DFT-r2SCAN predicts that B2SbAs in P3m1, no. 156 has an atomic volume of 15.9 Å³ per atom.

BEEF-vdW gives Zr5Cu3 in P4/mmm, no. 123 an atomic volume of 19.2 Å³ per atom.